Within MACE-MPA-0 (machine-learned potential), NiV2Te4 (C2/m) is found to have a lowest zone-centre optic mode frequency (negative when imaginary) of 68.36 cm-1.
TaVGa (Imma) was studied in MACE-MPA-0 (machine-learned potential), where its lowest zone-centre optic mode frequency (negative when imaginary) equals 87.36 cm-1.
ordered InAs0.4Sb0.6 (Imm2) (-3% (001) biaxial strain) was studied in GGA-PBEsol, where its lowest zone-centre optic mode frequency (negative when imaginary) equals 29.73 cm-1.
CaRhNiSi2 (I-4m2) was studied in HSEsol, where its lowest zone-centre optic mode frequency (negative when imaginary) equals 179.4 cm-1.
Within MACE-MPA-0 (machine-learned potential), LaFeMnSi2 (I-4m2) is found to have a lowest zone-centre optic mode frequency (negative when imaginary) of 134.2 cm-1.
cubic perovskite strontium ferrate(IV) (Pm-3m) (+4.5% uniaxial deformation along [001]) was studied in r²SCAN (remark: doubtful), where its lowest zone-centre optic mode frequency (negative when imaginary) equals 76.51 cm-1.
Within r²SCAN, L12 CrPd3 (Pm-3m) (remark: not the ground state) is found to have a lowest zone-centre optic mode frequency (negative when imaginary) of 140.0 cm-1.
Within r2SCAN+D4, Ca2CdO3 (P-3m1) (on the lattice of Ca2MgO3) is found to have a lowest zone-centre optic mode frequency (negative when imaginary) of 135.9 cm-1, an average ε∞ of 3.963, a directionally averaged long-wavelength refractive index of 1.991 and a Δn (ne − no) of -0.017.
Within PET-OMAD-S (machine-learned potential), beta-cristobalite AlPO4 (F-43m) is found to have a lowest zone-centre optic mode frequency (negative when imaginary) of -77.38 cm-1.
Within GGA-PBEsol, LaThN2I (P21/m) (at 2 GPa) is found to have a lowest zone-centre optic mode frequency (negative when imaginary) of 45.24 cm-1.
Within GGA-PBEsol, Ag2Pd2SnSb (P4mm) is found to have a lowest zone-centre optic mode frequency (negative when imaginary) of 53.05 cm-1.
Within HSE, SrLu2S2H4 (I4/mmm) (-0.5% uniaxial deformation along [100]) is found to have a lowest zone-centre optic mode frequency (negative when imaginary) of 70.64 cm-1.
Within r2SCAN+D3(BJ), In4Se3S (R3m) (+2% biaxial strain in the (0001) plane, other dimensions held) is found to have a lowest zone-centre optic mode frequency (negative when imaginary) of 16.87 cm-1.
Within r²SCAN, RbLiI2O6 (Pm) is found to have a lowest zone-centre optic mode frequency (negative when imaginary) of 45.66 cm-1.
Within r²SCAN, ScAgSeTe (R-3m) is found to have a lowest zone-centre optic mode frequency (negative when imaginary) of 54.85 cm-1, an average ε∞ of 11.26 and a directionally averaged long-wavelength refractive index of 3.355.
Within MACE-MPA-0 (machine-learned potential), zinc blende mercury selenide (-1.5% uniaxial deformation along [111]) is found to have a lowest zone-centre optic mode frequency (negative when imaginary) of 105.0 cm-1.